formula  symmetry  method  heat of formation [eV atom⁻¹]
Sc2GeSnO7  Cm  DFT-LDA  -2.83
trigonal TiTa2C3  P-3m1  DFT (PBE)  -0.77